Computed values

CH3CO adsorbed on Ru(0001) / rev-vdW-DF2 / total net Bader charge summed over the adsorbate atoms -0.36 e / adsorption-induced work function shift Δφ for a surface area of 1.02 nm² per adsorbate -0.42 eV / highest harmonic wavenumber of the adsorbate 3055 cm-1
bare Ru(0001) versus methylated amorphous SiO2 (a model of SiOCH), with 2.8 Si-CH3 and 1.4 OH per nm², initial uptake of (1,3-cyclohexadiene)(p-cymene)ruthenium after the inhibitor acetylacetone (enol) (100 Pa; a full layer wherever it stays), precursor pressure at the surface 10 Pa / transition-state theory on r²SCAN+rVV10 (no better than guessing on published processes) (remark: this method missed its lab check on sticking probabilities; first steps on ideal surfaces, not a film's selectivity; one patch of a glass that a learned potential made; the limits are for a further step that takes 1 s or no time; the slab may have a lower form; this approach missed its lab check on selectivity; uptake on Ru(0001) is rough; uptake on SiOCH may be too low) / lower bound on the base-10 logarithm of the uptake rate on Ru(0001) relative to SiOCH at 150 °C -7.9 / lower bound on the base-10 logarithm of the uptake rate on Ru(0001) relative to SiOCH at 250 °C -6.3 / lower bound on the base-10 logarithm of the uptake rate on Ru(0001) relative to SiOCH at 350 °C -5.2 / log10(uptake rate on Ru(0001) / uptake rate on SiOCH) at 150 °C, upper limit -2.6 / log10(uptake rate on Ru(0001) / uptake rate on SiOCH) at 250 °C, upper limit 0.5 / log10(uptake rate on Ru(0001) / uptake rate on SiOCH) at 350 °C, upper limit 2.6
amorphous HfO2 surface bearing 6.7 OH groups per nm², reaction [C11H19O2]* + HfCl4 → Cl* + [C11H19O2]HfCl3* at a full inhibitor layer of 2,2,6,6-tetramethyl-3,5-heptanedione (enol) (bound by Hthd + OH* → C11H19O2* + H2O; 1.7 per nm²), A = 1.19 nm², P = 10 Pa / transition-state theory on optB88-vdW//r²SCAN+rVV10 (remark: not checked against measurements; an unconfirmed saddle; in the adsorbed product the ligand only bridges to the surface; one patch of a glass that a learned potential made; with estimated vibrations) / log10 of the rate constant of the reverse reaction in s⁻¹ at 250 °C 4.7
amorphous InGaZnO4 of low density (5.24 g/cm³), O atom (neighbours Ga at 1.86 Å (which has 4 O), Ga at 1.87 Å (4 O), In at 2.23 Å (5 O)), defect-free, quenched sample 3 / LAK ΔSCF on r²SCAN geometries (remark: not checked against measurements; a learned potential made the glass) / ΔBE(O 1s) relative to the O mean in the defect-free film 0.57 eV
the reaction Ir(cod)* + O* → Ir(cyclo[CCH2CH2CHCHCH2CH2CH])* + OH* on Ir(211), cod: 1,5-cyclooctadiene / harmonic transition-state theory on optB88-vdW//rev-vdW-DF2 (remark: the same calculation in rev-vdW-DF2 missed its lab check on barriers) / log10 of the site-normalized forward rate constant in s⁻¹ at unit coverages, 200 °C 1.2 / log10 of the site-normalized forward rate constant in s⁻¹ at unit coverages, 300 °C 3.3 / log10 of the site-normalized forward rate constant in s⁻¹ at unit coverages, 400 °C 4.7 / lg(k_rev/s⁻¹) at 300 °C, site-normalised, unit coverages 1.3
gas-phase reaction AlH2(CH3CH(CH3)O) → AlH2 + CH3CH(CH3)O / CCSD(T)//PBE0-D3(BJ) (remark: not checked against measurements) / ΔH_r(T = 298 K) 495.4 kJ/mol
Si36N22C28H54 model of a-SiCN:H at 39 at% H, reaction Si-H + H2O → Si-OH + H2 of one molecule with one Si-H bond, at a representative 1.5 Å Si–H bond, with the attacked Si coordinated by 1 H, 1 N and 2 C, and the leaving H by 1 Si / PBE0-D3(BJ) on r²SCAN+rVV10 geometries (remark: the same calculation in r2SCAN+rVV10 missed its lab check on reaction energies; the glass is a bond-switching model) / reaction energy E_rxn (w.r.t. the isolated molecule and bare glass, by-product outgassed, negative if downhill) -0.95 eV
amorphous SiO2 surface bearing 4.1 OH groups per nm², reaction O-H* + RuCp2 → O-Ru(C5H5)* + CpH (RuCp2 = bis(cyclopentadienyl)ruthenium) at a full inhibitor layer of acetic acid (bound by AcOH + OH* → C2H3O2* + H2O; 3.4 per nm²), less one molecule per cell,, A = 1.45 nm², P = 10 Pa / transition-state theory on optB88-vdW//r²SCAN+rVV10 (remark: not checked against measurements; one patch of a glass that a learned potential made; the slab has a lower form; with estimated vibrations) / Arrhenius parameter E_a for the rate constant from the adsorbed state at 250 °C 2.06 eV / log10 of the rate constant from the adsorbed state in s⁻¹ at 250 °C -8.3 / log10 of the rate constant of the reverse reaction in s⁻¹ at 250 °C 3.4 / Arrhenius activation energy for desorption of the gaseous product at 250 °C 1.17 eV / log10 k_des (k_des in s⁻¹) for the gaseous product at 250 °C 6.7 / log10 of the reaction probability at 250 °C -17.7
single Ru-for-Si substitution 0.3 Å under the mixed Ni–Si termination of NiSi(111), Ru relaxes to an off-site position, axes chosen so that b < a < c / rev-vdW-DF2 (remark: this method missed its lab check on pure metals; a host atom moved far off its site) / substitution energy of Ru for Si relative to bulk Ru and bulk Si 1.66 eV / segregation energy E_seg with respect to the same type of site at a depth of 4.9 Å (negative if this site is favoured) -0.81 eV
MgO, diffusion of O-site F via O vacancies, path: the lowest for long-range travel, charge +1 / GGA-PBEsol (remark: not checked against measurements) / diffusion barrier 3.75 eV
Ni5Al3 [Cmmm], (111) top surface, current along [1-10], single crystal with fully diffuse surfaces, with the a axis shorter than b / r²SCAN + a Boltzmann size-effect model (remark: not checked against measurements; its bulk resistivity comes from a calculation that missed its lab check) / line resistivity at 295 K (5 nm CD, aspect ratio 1) 44.2 μΩ-cm / line resistivity at 295 K (10 nm CD, aspect ratio 1) 29.5 μΩ-cm / line resistivity at 295 K (20 nm CD, aspect ratio 1) 22.1 μΩ-cm
the gas-phase dissociative electron attachment e⁻ + SnH3(iPr) → SnH2(iPr) + H⁻ / ωB97M-V//ωB97X-D3(BJ) (remark: not checked against measurements) / 0 K thermochemical threshold energy 2.44 eV
Nb2CS MAX phase, crystal structure from r2SCAN / LAK + Boltzmann transport with a constant mean free path (remark: the same calculation in r2SCAN missed its lab check; so anisotropic that a polycrystal's value can lie far from the mean) / Hall carrier concentration n_H at 295 K (from the magnitude of the mean R_H) 14.2 ×10²² cm⁻³ / carrier Hall mobility normalised to a mean free path of 1 nm at 295 K 0.364 cm² V⁻¹ s⁻¹
h-BN [P63/mmc], C on B's site, at the measured lattice, charge 0, spin 1/2, about C3v symmetry, nucleus: B with 3 N at 1.44 Å, 4.34 Å from the atom with the most spin, mean of 3 alike / DD-PBE0 on HSE06 geometries / isotropic component of the boron-11 hyperfine interaction -0.02 MHz / b(¹¹B) (A∥ = a + 2b) -0.38 MHz / C_Q(¹¹B) 3.70 MHz / N↑ − N↓ in the atom's Voronoi cell 0.006 electrons
clean (100) surface of silicon with p(2×2) ordering of buckled dimers, surface Si atom (bonded to 3 Si, and to Hf of the adsorbate; 0.2 Å below the adsorbate-free surface's top heavy atom; one of 2 alike) beside intact adsorbed HfI4, θ = 0.85 nm⁻² / r²SCAN ΔSCF on r²SCAN+rVV10 geometries (remark: its lab check passed, but had no case like this) / silicon 2p3/2 ionisation energy referred to the adsorbate-free surface's vacuum level after calibration against a single measured line 103.48 eV / Si 2p3/2 CLS relative to the substrate component -0.76 eV / initial-state Si 2p3/2 chemical shift referenced to the substrate signal -0.64 eV / Si 2p3/2 final-state shift vs. the substrate line -0.12 eV
O vacancy with 2 added F atoms near the monoclinic HfO2(001)/amorphous SiO2 interface, 0.2 Å from interface 1, on the monoclinic HfO2 side / HSE (remark: one site in one model; the defect moves or rebonds away from this site; includes a wider rearrangement of the stack; not checked against measurements) / binding energy (positive if bound) relative to 2 separate atoms of interstitial F 4.7 Å into the amorphous SiO2 (Fermi level at the VBM of monoclinic HfO2) -0.39 eV / binding energy (positive if bound) relative to 2 separate atoms of interstitial F 4.7 Å into the amorphous SiO2 (Fermi level at mid-gap of monoclinic HfO2) 3.28 eV
a-In2O3, In atom (bonded to 4 O and 2 H; to 6 O without the defect; 1.84 Å from the defect) at an O vacancy holding two H (charge 0; as two H on metals; the missing O was bonded to 4 In; nearest metals In at 1.8 Å, In at 2.4 Å, In at 2.5 Å, In at 3.1 Å and In at 3.7 Å) / HSE06 on r²SCAN geometries (remark: such values missed their lab check, which had only other elements; a learned potential made the glass) / ¹¹⁵In quadrupolar coupling constant C_Q -246 MHz
Si substituting for Hf at the 180° domain wall on (010) in ferroelectric orthorhombic (Pca2_1) Hf0.5Zr0.5O2, wall propagation with O ions staying in their original cation tetrahedra, tetragonal pattern conserved, in-register polar layers, layer-by-layer cation alternation along the c axis, defect in charge state 0 at (0, 0, 0) of the nonpolar parent phase's cell, 1 defect per 53 Å² of domain wall / r²SCAN on r²SCAN+rVV10 geometries (remark: not checked against measurements; the defect partly reverses its neighbours) / ΔE‡ of the domain-wall step through the defect, easier direction 0.037 eV / E_a for the wall step through the defect, harder direction 0.491 eV / highest overall energy barrier for domain-wall motion past the defect in the easier direction 1.045 eV / ΔE_barrier for the DW to pass the defect, overall, harder direction 1.046 eV
AlN, P-on-N substitution (P_N), charge +3, spin 1/2, about C1 symmetry, nucleus: Al with 3 N at 1.82 to 1.87 Å and 1 P at 2.22 Å, 2.22 Å from the atom with the most spin / r²SCAN on HSE06 geometries (remark: a lower, rearranged state exists) / e²qQ/h of ²⁷Al 10.2 MHz / N↑ − N↓ in the atom's Voronoi cell -0.001 electrons
gaseous VCl⁻, quartet, anion of: vanadium monochloride / ωB97X-D3(BJ) / Hirshfeld atomic charge of V -0.54 e / Hirshfeld atomic charge of Cl -0.46 e / Hirshfeld spin population on the V atom 2.94 / Hirshfeld spin population on the Cl atom 0.06
gaseous RuOCl3⁻, singlet, anion of: trichlorooxoruthenium / ωB97X-D3(BJ) / distance between Ru and O 1.631 angstrom / Ru–Cl distance (center to ligand) 2.283 angstrom / Cl–Ru–Cl valence angle 99 ° / bond angle ∠(Cl–Ru–O) 118 °
gaseous SiF2(OMe)⁺, singlet, cation of: difluoro(methoxo)silicon / ωB97X-D3(BJ) / ZPE 1.357 eV / lowest harmonic vibrational wavenumber 93 cm-1 / max. harmonic vib. freq. 3234 cm-1
amorphous TiO2 surface bearing 4.1 OH groups per nm², reaction O-H* + MoO2Br2 → O-MoO2Br* + HBr, A = 1.46 nm², P = 10 Pa / transition-state theory on rev-vdW-DF2//r²SCAN+rVV10 (remark: this method missed its lab check on sticking probabilities; a higher saddle may lie on the way; a lower path may exist; one patch of a glass that a learned potential made) / log10(r_net / s⁻¹) per site at 150 °C, competing reactions neglected 4.2 / log10(r_net / s⁻¹) per site at 250 °C, competing reactions neglected 4.0 / log10(r_net / s⁻¹) per site at 350 °C, competing reactions neglected 3.4 / log10(r_net / s⁻¹) per site at 450 °C, competing reactions neglected 2.9
bare α-Al2O3(0001), S atom (bonded to 2 H, and to Al of the surface; donating an H bond to O) of intact adsorbed H2S, coverage 0.73 per nm² / HSE06 ΔSCF on r²SCAN+rVV10 geometries (remark: not checked against measurements; at best metastable, as a reacted form is lower) / S 2p3/2 binding energy shift relative to S bonded to 2 H in gas-phase H2S -0.14 eV